First-principles data

Compound, Symmetry, Case, Functional, Remark, Result
RbTaS3, P63mc, -, HSEsol, -, magnetic moment per atom 0.00 μB per atom
Mn12RuSn3, Im-3m, -, r2SCAN, -, max. atomic moment 3.67 Bohr magnetons; μ_0M_s 0.00 T; spin polarization ratio at the Fermi energy (absolute value) 0.00 %; energy gain of the FM state over the most stable alternative spin configuration -145.6 meV per magnetic atom
Ag3Mn(NO3)F6, P1, start: HSE06, derived from spin-polarised G0W0@HSE06, -, G₀W₀ quasiparticle gap opening relative to HSE06 1.58 eV
VSbF8, P1, -, r2SCAN+rVV10, -, cell volume per atom 15.9 Å³ per atom
Ta37Si13, Cmm2, no spin, r2SCAN+rVV10, -, heat of formation -0.44 eV/atom
Cu2HfO4, Imma, -, r2SCAN, -, magnetic moment per atom 0.29 μB per atom
K3PbTi2(CN2)6, R3, -, r2SCAN, -, cell volume per atom 14.6 Å³ per atom
LaRuF7, P-1, -, r2SCAN+rVV10, the magnetic order is undecided, max. atomic moment 1.13 Bohr magnetons; μ_0M_s 0.00 T; energy gain of the FM state over the most stable alternative spin configuration 0.0 meV per magnetic atom
Sr4RuO6, R-3c, -, "PBEsol+DMFT at 600 K, paramagnetic", -, largest instantaneous local magnetic moment along one axis from DMFT 2.07 Bohr magnetons; largest screened local moment along one axis from paramagnetic DMFT 1.71 Bohr magnetons; paramagnetic DFT+DMFT gap 0.6 eV
BaLaNbO5, P2_1/c, -, r2SCAN, -, magnetic moment per atom 0.00 μB per atom
HfNb2Fe6Sn3, Immm, -, r2SCAN, -, shear modulus 83 GPa; Young's modulus 207 GPa
NaCr4N4, I4/m, -, r2SCAN, -, magnetic moment per atom 0.00 μB per atom
boron phosphate (BPO4), C222_1, -, r2SCAN0, -, magnetic moment per atom 0.00 μB per atom
Hf5Nb3, Pmmn, -, r2SCAN, -, calculated density 11.72 g cm⁻³; E_compound − E_competing phases 61 meV atom⁻¹; energy of cohesion 6.33 eV/atom; DOS(E_F) 0.99 per eV per atom
BaSr3Pt5, Cmcm, -, r2SCAN, -, cell volume per atom 26.6 Å³ per atom
SrNi3B3, C2/m, -, r2SCAN, -, compression modulus 115 GPa